Calculated properties

Compound; Symmetry; Case; Method; Result
MgMo₂Si₂; P4/mbm; substitutional tungsten impurity at the molybdenum site, site fraction 1/12; PBEsol; electronic DOS in a window of about ±0.4 eV centered on the Fermi energy 0.265 states/eV per atom
AlB₈Mg₂Ta; P6/mmm; -; r²SCAN; electronic DOS in a window of about ±0.4 eV centered on the Fermi energy 0.147 states/eV per atom
Al₄HfTi; F4̄3m; -; LDA; electronic DOS in a window of about ±0.4 eV centered on the Fermi energy 0.446 states/eV per atom
PtRu; R3̄m; substitutional silver impurity at the ruthenium site, site fraction 1/16; PBEsol; electronic DOS in a window of about ±0.4 eV centered on the Fermi energy 1.244 states/eV per atom
bismuth cobaltite; Pnma; neutral missing oxygen atom (2-fold site), calculated in a cell of 40 atoms; PBEsol; "electronic DOS in a window of about ±0.4 eV centered on the Fermi energy 0.570 states/eV per atom; spin polarization around the Fermi energy -18.58 %; largest local magnetic moment (spin contribution) 1.994 Bohr magnetons"
MgSc₃Se₈Y₃; R3̄m; neutral scandium on the selenium site (5-fold site), calculated in a cell of 30 atoms; HSE06; electronic DOS in a window of about ±0.4 eV centered on the Fermi energy 0.362 states/eV per atom
NbW2S3Te3; Cm; Se substituting for S (site 2 of 3), 1 in 9; rev-vdW-DF2; electronic DOS in a window of about ±0.4 eV centered on the Fermi energy 0.364 states/eV per atom
CSV₂; P6₃/mmc; -; HSE06; electronic DOS in a window of about ±0.4 eV centered on the Fermi energy 0.222 states/eV per atom